Computed values

formula	symmetry	system	theory	remark	result
second intermediate (Int2) in aqueous F⁻ cleavage of the Si-O bond in the SiF3-OSiH3 SiO2 cluster model	-	1 further explicit water, etchant at 1 mol/L, associative path; at this point: adduct	ωB97M-V/SMD//B3LYP-D4	-	WBI of the Si–O bond to the leaving group 0.61; IAO atomic charge at the Si centre 1.98 e; IAO charge on the leaving O -1.04 e
MoP (molybdenum phosphide)	P-6m2	(11-20) surface, WC-type structure, 16.2 Å slab, cut between atomic planes 1.62 Å apart, with Mo and P outermost on both sides, reconstructed in a cell of 3.18 × 11.21 Å, on one of the slab's two faces, for the outermost P atom	DFT (r2SCAN)	r2SCAN probably overstates the clean faces' magnetism; may depend on the slab's thickness	QTAIM atomic charge -0.69 e; minimum P–Mo separation (smallest of its 2 different values) 2.423 Å; shortest P-Mo interatomic distance, higher of 2 distinct values 2.427 Å
amorphous In-Ga mixed oxide with a molar In-to-Ga ratio of 3:1	-	O atom (bonded to 3 In and 1 Ga; 3.52 Å from the defect) at an O vacancy holding one H (charge +1; as H on metal; the missing O was bonded to 3 In and 1 Ga; nearest metals Ga at 2.0 Å, In at 2.1 Å, In at 2.2 Å, In at 2.4 Å and In at 3.6 Å)	DFT (r2SCAN)	not checked against measurements; a learned potential made the glass; without the cell's charged background, about 0.2 eV higher per unit of positive charge; with the core hole its sign may differ	initial-state contribution to the O 1s binding energy shift from the average over O atoms in the defect-free film 0.23 eV; initial-state O 1s core-level binding energy shift relative to the same atom in the defect-free structure 0.08 eV
aqueous HF attack breaking the Si-O bond at Si(CH3)2-O in the low-κ organosilicate ring model Si(CH3)2O(SiH2O)	-	associative attack at 1 molar etchant, with 3 more water molecules included explicitly	r²SCAN-D4/SMD//B3LYP-D4	this method missed its lab check; a structure keeps a stray imaginary mode	Gibbs free energy barrier at 25 °C (largest rise from the reactants or any preceding minimum) 32.6 kJ/mol; log10 k (Eyring, per bond, k in s⁻¹, 25 °C, 1 M etchant) 7.1
NiAl	Pm-3m	randomly placed Ag atoms on Al sites, 11.8 per 100 lattice sites, or 24% of the Al sites	r²SCAN on PBEsol geometries	-	approximate percentage of the projected density of states at EF on Ni atoms 89 %; approximate percentage of the projected density of states at EF on Al atoms 5 %; approximate percentage of the projected density of states at EF on Ag atoms 6 %
GaN (gallium nitride)	-	nitrogen self-interstitial neighboring a scandium dopant on a gallium site, net magnetization 1 μB (q = 0), 0 μB (q = -1)	hybrid DFT (HSE06)	such values missed their lab check	ΔE_rel at q = 0, initial geometry q = -1 0.97 eV; SHR in charge state 0, from the geometry of charge state -1 34; effective phonon energy at charge 0, 0/-1 configuration coordinate 25 meV; ΔE_rel at q = -1, initial geometry q = 0 0.88 eV; SHR in charge state -1, from the geometry of charge state 0 19; effective phonon energy at charge -1, 0/-1 configuration coordinate 43 meV
the reaction ZnI2* → ZnI* + I* on Mo(110)	-	-	r²SCAN+rVV10//rev-vdW-DF2	the same calculation in rev-vdW-DF2 missed its lab check	transition-state energy referenced to the vapour-phase reactant -3.95 eV
reaction SiHCl3* → SiHCl2* + Cl* on Si-terminated C54-TiSi2(111) precovered with 3.9 (Cp) per nm²	-	surface cell area 1.82 nm²	rev-vdW-DF2	this method missed its lab check on clean surfaces' barriers; the layer has a lower arrangement that the search missed; the clean surface's cell may differ in width	transition-state destabilisation relative to the clean surface, both energies referenced to the gas (positive = less stable) 1.28 eV
AlAs (aluminum arsenide)	F-43m	manganese on the aluminum sublattice at the Al-core 30° Shockley partial dislocation, Burgers vector 1/6⟨112⟩, line along ⟨110⟩, glide plane (111), core structure: glide set, with its core atoms paired along the line, one defect per 16.1 Å of line	HSE06 on r²SCAN geometries	the same calculation in r2SCAN missed its lab check in Si	defect–dislocation binding energy for q = 0, positive for attraction 1.02 eV
polar orthorhombic (Pca21) Hf0.5Zr0.5O2 with Ca on 6.25% of the cation sites and Ta on 12.5% of the cation sites	-	stress-free, one quasi-random Hf13Zr13Ta4Ca2O64 cell	r²SCAN+rVV10	-	V/N_cation 33.51 Å3; average polar distortion amplitude per anion, measured from the fluorite positions 0.282 Å
m-hafnia	-	hydrogen interstitial neighboring an indium dopant on a hafnium site, spin state with total moment 1 μB for defect charge -1 and 0 μB for defect charge -2, metastable form of the defect at charge -2	HSE06 + one-dimensional multiphonon theory	one charge is never the lowest (negative U); a lower electronic state was found; the pair isn't bound at some charges; one charge would lose its carrier to a band; such values missed their lab check badly, and real capture can be far faster	direct nonradiative multiphonon electron capture cross section at T = 300 K, initial charge state -1 1.6e-19 cm²; direct nonradiative multiphonon electron capture cross section at T = 150 K, initial charge state -1 3e-22 cm²; direct nonradiative multiphonon electron capture cross section at T = 450 K, initial charge state -1 2.3e-18 cm²; direct multiphonon electron capture coefficient at 300 K for the defect in charge state -1 1.5e-12 cm³/s; thermal activation energy of σn near 300 K, electron capture at q = -1 0.19 eV
one F atom on free-standing pristine monolayer 1H-WSe2	-	-	rev-vdW-DF2 on r²SCAN+rVV10 geometries	barely checked against measurements	binding energy at the most stable site (relative to the free atom, positive if bound) 1.94 eV; deepest-site energy referenced to half the gas-phase F2 energy, negative if favorable -0.77 eV
step in which adsorbed CH2CHCH2 and adsorbed O react to give adsorbed CH2CCH2 and adsorbed OH on Pt(111)	-	-	harmonic transition-state theory on rev-vdW-DF2	this method missed its lab check on barriers	log10 of the forward reaction rate per site in s⁻¹ at unit coverages and 200 °C -2.2; log10 of the forward reaction rate per site in s⁻¹ at unit coverages and 300 °C 0.6; log10 of the forward reaction rate per site in s⁻¹ at unit coverages and 400 °C 2.5; log10 of the backward rate constant in site⁻¹ s⁻¹ at 300 °C and unit coverages 1.9
α-aluminum oxide	-	nitrogen dopant on an oxygen site neighboring a carbon dopant on an oxygen site, charge +2, C1 symmetry, local vibrational mode: the 2nd highest of 2	HSE06 at r²SCAN's lattice	its lab check passed, but had no case like this; may lie within the host's longitudinal optical band	harmonic wavenumber 925 cm^-1
ZnO (zinc oxide)	-	vacant oxygen site neighboring a silver dopant on a zinc site, charge +2, spin 1/2, about Cs symmetry, nucleus: Zn with 4 O at 1.96 to 2.01 Å, 3.28 Å from the atom with the most spin, mean of 2 alike	hybrid DFT (HSE06)	the isotropic part lacks core polarization	⁶⁷Zn HFC tensor eigenvalue of least magnitude -4.79 MHz; middle ⁶⁷Zn A-tensor principal value (ordered by magnitude) -5.09 MHz; ⁶⁷Zn A-tensor principal value (largest by magnitude) -6.39 MHz
monoclinic Hf0.5Zr0.5O2, space group P21/c, with Zn on 3.12% and W on 3.12% of cation sites	-	zero stress, one Hf15Zr15ZnWO64 special quasirandom structure (SQS)	hybrid DFT (HSE06)	not checked against measurements	computed band gap Eg (counting any defect levels) 3.84 eV